AsNa$_2$PZn$_2$ (#115); PBEsol; bulk elastic modulus 52 GPa
Co$_2$NiRuSi$_2$ (#156); PBEsol; bulk elastic modulus 251 GPa